hexagonal ArEr$_9$Ni$_{18}$Al$_{27}$ in #191 (NSP calculation) was studied in r2SCAN, where its formation energy equals -0.59 eV/atom.
CrSi2-type tantalum digermanide was studied in PBEsol, where its formation energy equals -0.32 eV/atom.
tetragonal Rb$_4$ZrTe$_4$ in #137 was studied in r2SCAN+rVV10, where its formation energy equals -1.24 eV/atom.
cubic YRu in #221 (NSP calculation) was studied in r2SCAN, where its formation energy equals -0.29 eV/atom.
Within r2SCAN, tetragonal Li$_3$W$_2$N$_5$ in #80 is found to have a formation energy of -0.65 eV/atom.
tetragonal NaBi in #123 was studied in r2SCAN+rVV10, where its formation energy equals -0.39 eV/atom. Experiment gives it a formation enthalpy of -15.6 kcal/mol (298 K).
tetragonal K$_2$MnV$_2$O$_7$ in #113 was studied in r2SCAN+U, where its formation energy equals -2.39 eV/atom.
orthorhombic NdPd₂Ge in Pnma, #62 was studied in r2SCAN, where its formation energy equals -0.91 eV/atom.
Within r2SCAN, monoclinic Pb$_2$Mg(BO$_3$)$_2$ in #12 is found to have a formation energy of -2.22 eV/atom.
monoclinic Nb$_2$NiAs in #11 was studied in r2SCAN, where its formation energy equals -0.54 eV/atom.
Nb2TcOs in Fm-3m was studied in r2SCAN, where its formation energy equals -0.34 eV/atom.
Within r2SCAN, Cs2Zr3Te6 in C2/m is found to have a formation energy of -1.19 eV/atom.